GB diffusion of Mo in the Σ5 (210)[001] symmetric tilt GB of fcc Rh / r²SCAN (remark: this method missed its lab check) / Q along [001] (formation + migration) 2.13 eV / Q along [1$\bar{2}$0] (formation + migration) 2.46 eV / minimum activation energy over directions, referenced to bulk diffusion -1.80 eV / activation energy in the easiest direction minus the bulk value, plus the segregation energy -1.86 eV
Nb diffusion in bulk hcp Ru / GGA-PBEsol (remark: the same calculation in r2SCAN missed its lab check) / sum of migration energy and any defect formation energy 5.34 eV
Mn diffusion along the Σ13 (510)[001] symmetric tilt grain boundary in fcc Cu / RPBE (remark: the same calculation in r2SCAN missed its lab check) / Q along [001] (formation + migration) 0.99 eV / Q along [1$\bar{5}$0] (formation + migration) 1.67 eV / minimum activation energy over directions, referenced to bulk diffusion -0.65 eV / activation energy in the easiest direction minus the bulk value, plus the segregation energy -1.04 eV